Computed values

Compound	Symmetry	System	Functional	Remark	Result
wurtzite GaN	P63mc	P on N's site next to P on N's site	DFT-HSE06	-	transition level above valence band (+2/0) 0.84 eV; transition level below conduction band (+2/0) 2.36 eV
orthorhombic strontium hydroxide (Sr(OH)2)	Pnma, orthorhombic	sodium atom occupying a strontium lattice site (Na_Sr), growth conditions most conducive to defect formation	r²SCAN with HSE06 band edges	further charges may be stable	formation energy with Fermi level in mid gap 0.35 eV
Zn2SnSiAs4	I-4	(001) surface, ending in half a plane of ZnSn over 2 As, from the bulk band edges	DFT-r2SCAN	-	electron affinity 3.54 eV
orthorhombic CoTaP	Pnma, orthorhombic	(001) slab, terminated by Co over P	DFT-r2SCAN	-	tensile surface stress averaged over directions 2.8 N/m